We ran r2SCAN+rVV10 on Ti2AlN(0001) (P63/mmc) on a lithium(100) (Im-3m) substrate and found that its work of separation is 2.03 J/m², its shortest distance across is 2.80 Å and its contact potential is 1.86 eV. When tantalum carbide (100) (Fm-3m) on a ZrRu(110) (Pm-3m) substrate is calculated with r2SCAN+rVV10, the work of separation is 3.41 J/m², the shortest distance across is 2.33 Å and the contact potential is -0.573 eV. We ran r2SCAN+rVV10 on Ag2BaS2(0001) (P-3m1) on an yttrium tantalate (010) (P2/c) substrate and found that its work of separation is 0.493 J/m², its shortest distance across is 2.41 Å and its interface dipole is 0.342 eV. When gallium oxide (01-12) (R-3c) on a CsCuO(100) (Cmcm) substrate is calculated with r2SCAN+rVV10, the work of separation is 0.937 J/m², the shortest distance across is 1.85 Å and the interface dipole is 1.64 eV. When indium antimonide (110) (F-43m) on a copper indium diselenide (110) (I-42d) substrate is calculated with r2SCAN+rVV10, the work of separation is 0.529 J/m², the shortest distance across is 2.59 Å and the interface dipole is -0.261 eV. When tin(100) (I41/amd) on an Ag3Sn(100) (Pmmn) substrate, fit 3 is calculated with r2SCAN+rVV10, the work of separation is 1.11 J/m², the shortest distance across is 2.85 Å and the contact potential is -0.517 eV. We ran r2SCAN+rVV10 on barium molybdate (001) (I41/a) on a lithium fluoride (100) (Fm-3m) substrate and found that its work of separation is 0.459 J/m², its shortest distance across is 2.16 Å and its interface dipole is 0.157 eV. When lanthanum disilicate (001) (P21/c) on a beryllium oxide (10-10) (P63mc) substrate is calculated with r2SCAN+rVV10, the work of separation is 1.32 J/m², the shortest distance across is 1.66 Å and the interface dipole is -1.21 eV.